amorphous SiO_x (x = 1.5) in a supercell of composition Si44O66, reaction Si-O + HF → Si-F + H-O of one molecule with one Si-O bond, single 1.66 Å Si-O bond singled out for a low TS, attacked Si center bearing 3 O and 1 Si, outgoing O attached to 2 Si with its other bond 121° from the one that breaks; rev-vdW-DF2 on r²SCAN+rVV10 geometries (remark: the same calculation in r2SCAN+rVV10 missed its lab check on reaction energies; the glass is a bond-switching model); Δ_rE relative to the infinitely separated molecule and glass, negative if exoergic: -0.22 eV
clean GaN (10-10), reaction SiH2Cl2(g) → SiH2Cl* + Cl* (dissociative adsorption; SiH2Cl goes to the N atom and Cl to the Ga atom) at two bonded surface atoms (bare Ga and bare N), lateral cell area of 1.32 nm²; RPBE//r²SCAN+rVV10 (remark: not checked against measurements); ΔE_rxn from the separated reactants to the product: -1.70 eV
the reaction Rh(cyclo[C(CH2)CHCHCHCH])* → Rh* + cyclo[C(CH2)CHCHCHCH]* on Rh(211); r²SCAN+rVV10//rev-vdW-DF2 (remark: this method puts whole depositions too far uphill; the slab's lower magnetic state isn't used); energy of reaction with all species adsorbed separately: 0.17 eV
CH3I* dissociation to CH3* + I* on the TiN(100) surface exposing both N and Ti; RPBE//rev-vdW-DF2 (remark: not checked against measurements); energy of reaction with all species adsorbed separately: -1.46 eV
elementary step SiF3* + * → SiF2* + F* on TaSi2(10-12) with Si termination; r²SCAN+rVV10//rev-vdW-DF2 (remark: not checked against measurements); energy of reaction with all species adsorbed separately: 0.50 eV
amorphous HfO2 surface bearing 6.7 OH groups per nm², reaction O-[C4H12NSi]* + Hf(MeCp)2Me(OMe) → O-Hf(MeCp)2(OMe)* + [C4H12NSi]Me (Hf(MeCp)2Me(OMe) = methoxo(methyl)bis(methylcyclopentadienyl)hafnium) at a full inhibitor layer of bis(dimethylamino)dimethylsilane (bound by SiMe2(NMe2)2 + H* → SiC4H12N* + C2H7N; 1.7 per nm²), less one molecule per cell,, slab cell with a surface area of 1.19 nm²; ωB97M-V//r²SCAN+rVV10 (remark: not checked against measurements; one patch of a glass that a learned potential made; other bonds change too); reaction energy with the products still adsorbed, referenced to the separated reactants: -1.48 eV; overall reaction energy, separated reactants to separated products: -0.28 eV
CHNH2* → CNH2* + H* on W(110); r²SCAN+rVV10//rev-vdW-DF2 (remark: not checked against measurements); energy of reaction with all species adsorbed separately: -0.71 eV
decomposition of adsorbed CH4 to adsorbed CH3 and adsorbed H on silicon-terminated HfSi(210) (indexed with b < c < a); RPBE//rev-vdW-DF2 (remark: not checked against measurements); energy of reaction with all species adsorbed separately: 0.90 eV
the reaction CH3NC(CH3)NCH2O* → CH3NC(CH3)NCHO* + H* on Cu(111); RPBE//rev-vdW-DF2 (remark: not checked against measurements); energy of reaction with all species adsorbed separately: -0.48 eV
elementary step CH2CHCHC* → CHCHCHC* + H* on the Al-terminated (110) surface of γ-TiAl; r²SCAN+rVV10//rev-vdW-DF2 (remark: not checked against measurements; the slab's lower magnetic state isn't used); energy of reaction with all species adsorbed separately: -0.77 eV
the reaction CH3Cl* → CH3* + Cl* on Si-terminated hexagonal MoSi2(10-11); rev-vdW-DF2 (remark: not checked against measurements); energy of reaction with all species adsorbed separately: -1.83 eV
amorphous TiO2, reaction Ti-O + H2O → Ti-OH + H-O of one molecule with one Ti-O bond, at one 1.88 Å bond picked for a low transition state, with the attacked Ti bonded to 5 O, and the leaving O to 3 Ti at angles of 101° and 127° to the bond; PBE0-D3(BJ) on r²SCAN+rVV10 geometries (remark: the same calculation in r2SCAN+rVV10 missed its lab check on reaction energies; a learned potential made the glass; other bonds change too; the search is unsure in glasses with a metal; the attacked bond doesn't fully break); Δ_rE relative to the infinitely separated molecule and glass, negative if exoergic: -0.50 eV